Computed values

Compound  Space group  System  Method  Calculated widest gap near the Fermi level [eV]  Calculated gap between filled and empty levels [eV]
YSiTe3  P-31m  Sb substituting for Te, 1 in 18  optB88-vdW  0.431  0.000